Calculated properties

Rh2HfSi (Cmcm) | DFT (r2SCAN) | states at the Fermi level per eV per atom of its element (Rh 4d): 0.47 | states at the Fermi level per eV per atom of its element (Hf 5d): 0.58 | states at the Fermi level per eV per atom of its element (Si 3p): 0.24
Sc4MgPdCu2 (R-3m) | DFT (r2SCAN) | states at the Fermi level per eV per atom of its element (Sc 3d): 0.93 | states at the Fermi level per eV per atom of its element (Pd 4d): 0.14 | states at the Fermi level per eV per atom of its element (Cu 3d): 0.10
La2RhCu (Amm2) | DFT (r2SCAN) | states at the Fermi level per eV per atom of its element (La 5d): 0.84 | states at the Fermi level per eV per atom of its element (La 4f): 0.080 | states at the Fermi level per eV per atom of its element (Rh 4d): 0.22 | states at the Fermi level per eV per atom of its element (Cu 3d): 0.059
Pd12PtCu3 (P4/mmm) | DFT (r2SCAN) | states at the Fermi level per eV per atom of its element (Pd 4d): 1.24 | states at the Fermi level per eV per atom of its element (Pt 5d): 1.69 | states at the Fermi level per eV per atom of its element (Cu 3d): 0.20
SrAu3Sc4O12 (Im-3) | DFT (r2SCAN) | states at the Fermi level per eV per atom of its element (Sr 4d): 0.14 | states at the Fermi level per eV per atom of its element (Au 5d): 0.73 | states at the Fermi level per eV per atom of its element (Sc 3d): 0.023 | states at the Fermi level per eV per atom of its element (O 2p): 0.42
La2Pt4AgP3 (P-4m2) | DFT (r2SCAN) | states at the Fermi level per eV per atom of its element (La 5d): 0.54 | states at the Fermi level per eV per atom of its element (La 4f): 0.11 | states at the Fermi level per eV per atom of its element (Pt 5d): 0.42 | states at the Fermi level per eV per atom of its element (Ag 4d): 0.062 | states at the Fermi level per eV per atom of its element (P 3p): 0.44
BaSr3Ag (P21/m) | DFT (r2SCAN) | states at the Fermi level per eV per atom of its element (Ba 5d): 1.24 | states at the Fermi level per eV per atom of its element (Sr 4d): 0.84 | states at the Fermi level per eV per atom of its element (Ag 4d): 0.023
LaSc2Pd4Al (R-3m) | DFT (r2SCAN) | states at the Fermi level per eV per atom of its element (La 5d): 0.91 | states at the Fermi level per eV per atom of its element (La 4f): 0.078 | states at the Fermi level per eV per atom of its element (Sc 3d): 0.88 | states at the Fermi level per eV per atom of its element (Pd 4d): 0.12 | states at the Fermi level per eV per atom of its element (Al 3p): 0.58
WRu3 (P-6m2) | DFT (r2SCAN) | states at the Fermi level per eV per atom of its element (W 5d): 0.78 | states at the Fermi level per eV per atom of its element (Ru 4d): 0.94
MgHfAu2 (P4/mmm) | DFT (r2SCAN) | states at the Fermi level per eV per atom of its element (Hf 5d): 1.00 | states at the Fermi level per eV per atom of its element (Au 5d): 0.098
VMoNi2 (P4/mmm) | DFT (r2SCAN) | states at the Fermi level per eV per atom of its element (V 3d): 0.71 | states at the Fermi level per eV per atom of its element (Mo 4d): 0.71 | states at the Fermi level per eV per atom of its element (Ni 3d): 0.61
Ca2RhSnGe (C2/m) | DFT (r2SCAN) | states at the Fermi level per eV per atom of its element (Ca 3d): 0.27 | states at the Fermi level per eV per atom of its element (Rh 4d): 0.43 | states at the Fermi level per eV per atom of its element (Sn 5s): 0.021 | states at the Fermi level per eV per atom of its element (Sn 5p): 0.40 | states at the Fermi level per eV per atom of its element (Ge 4s): 0.018 | states at the Fermi level per eV per atom of its element (Ge 4p): 0.33
Ni25Si9 (P-3) | DFT (r2SCAN) | states at the Fermi level per eV per atom of its element (Ni 3d): 0.59 | states at the Fermi level per eV per atom of its element (Si 3p): 0.28
Mg3TcN4 (Pmn2_1) | DFT (r2SCAN) | states at the Fermi level per eV per atom of its element (Tc 4d): 1.14 | states at the Fermi level per eV per atom of its element (N 2p): 0.26
SrCa2Ga3 (Cmmm) | DFT (r2SCAN) | states at the Fermi level per eV per atom of its element (Sr 4d): 0.38 | states at the Fermi level per eV per atom of its element (Ca 3d): 0.30 | states at the Fermi level per eV per atom of its element (Ga 4s): 0.040 | states at the Fermi level per eV per atom of its element (Ga 4p): 0.54
PdSnTe (Pbca) | DFT (r2SCAN) | states at the Fermi level per eV per atom of its element (Pd 4d): 0.099 | states at the Fermi level per eV per atom of its element (Sn 5s): 0.042 | states at the Fermi level per eV per atom of its element (Sn 5p): 0.076 | states at the Fermi level per eV per atom of its element (Te 5s): 0.009 | states at the Fermi level per eV per atom of its element (Te 5p): 0.23
monoclinic 6H-perovskite Ba3CaIr2O9 | DFT (r2SCAN) | states at the Fermi level per eV per atom of its element (Ba 5d): 0.041 | states at the Fermi level per eV per atom of its element (Ca 3d): 0.028 | states at the Fermi level per eV per atom of its element (Ir 5d): 0.81 | states at the Fermi level per eV per atom of its element (O 2p): 0.16
CaZn3 (Pnma) | DFT (r2SCAN) | states at the Fermi level per eV per atom of its element (Ca 3d): 0.58 | states at the Fermi level per eV per atom of its element (Zn 3d): 0.006
Ba4AgAu3 (Pmm2) | DFT (r2SCAN) | states at the Fermi level per eV per atom of its element (Ba 5d): 0.96 | states at the Fermi level per eV per atom of its element (Ag 4d): 0.026 | states at the Fermi level per eV per atom of its element (Au 5d): 0.039
AgZn3Ga4 (C2/m) | DFT (r2SCAN) | states at the Fermi level per eV per atom of its element (Ag 4d): 0.042 | states at the Fermi level per eV per atom of its element (Zn 3d): 0.009 | states at the Fermi level per eV per atom of its element (Ga 4s): 0.11 | states at the Fermi level per eV per atom of its element (Ga 4p): 0.28
SrLaRu2Si2 (P4mm) | DFT (r2SCAN) | states at the Fermi level per eV per atom of its element (Sr 4d): 0.94 | states at the Fermi level per eV per atom of its element (La 5d): 0.87 | states at the Fermi level per eV per atom of its element (La 4f): 0.059 | states at the Fermi level per eV per atom of its element (Ru 4d): 0.40 | states at the Fermi level per eV per atom of its element (Si 3p): 0.25
Sc2SnTe (I41/amd) | r2SCAN+rVV10 | states at the Fermi level per eV per atom of its element (Sc 3d): 0.24 | states at the Fermi level per eV per atom of its element (Sn 5s): 0.001 | states at the Fermi level per eV per atom of its element (Sn 5p): 0.16 | states at the Fermi level per eV per atom of its element (Te 5s): 0.001 | states at the Fermi level per eV per atom of its element (Te 5p): 0.052
Ca3AuIn3Sn2 (P-62m) | DFT (r2SCAN) | states at the Fermi level per eV per atom of its element (Ca 3d): 0.13 | states at the Fermi level per eV per atom of its element (Au 5d): 0.068 | states at the Fermi level per eV per atom of its element (In 5s): 0.086 | states at the Fermi level per eV per atom of its element (In 5p): 0.16 | states at the Fermi level per eV per atom of its element (Sn 5s): 0.036 | states at the Fermi level per eV per atom of its element (Sn 5p): 0.19
CsCl-type YbIr | DFT (r2SCAN) | states at the Fermi level per eV per atom of its element (Yb 5d): 0.30 | states at the Fermi level per eV per atom of its element (Yb 4f): 2.47 | states at the Fermi level per eV per atom of its element (Ir 5d): 0.43